Q: What does PBEsol give for the band of the bend of OH bonded to Si (3 modes per cell) at the reacting site before the step O-H* + SiMe3(NMe2) → O-SiMe3* + HNMe2 on α-quartz SiO₂(0001) with a geminal silanol density of 9.7 nm⁻² (1.4 nm² cell) (remark: such values missed their lab check in r2SCAN+rVV10)?
A: The harmonic freq. (intensity-weighted avg.) is 1052 cm^-1.